Computed values

| crystal | system | theory | calculated lowest direct bandgap [eV] |
|---|---|---|---|
| stannite-type CdCu2SiTe4 | +2.4% (110) biaxial strain | mBJ | 0.781 |